Q: What does PET-OMat-S (machine-learned potential) give for CeIr in No. 194?
A: The formation energy is -0.8 eV/atom.

Task: estimate the BEEF-vdW result for TaNb$_2$Cu$_6$In$_3$ in No. 65.
Answer: formation energy 0.1 eV/atom